Compound	Symmetry	Functional	Mean ε2 over 800–2500 nm (interband only, no Drude term)
Al₂GaSc₂	Amm2	r²SCAN	29
Au₃Ag₂Mg	Cmmm	r²SCAN	25
Zr2Rh5Ge	Pbam	r²SCAN	25
Ir₅WNb₄	P4/mmm	r²SCAN	18
Sn₄Au₃MgLa₂	P4̄m2	r²SCAN	28
Cu₂Pd₂Mg	C2/m	r²SCAN	20
ScAg5Zn2	Amm2	r²SCAN	48
Au₂SrSb	Cmcm	r²SCAN	16
PtEr	Pnma	r²SCAN	32
Zn₂Co₄Mn	Cmmm	r²SCAN	35
Zn₂Pt₉W	P4/mmm	r²SCAN	50
PtThH	P2₁/m	r²SCAN	16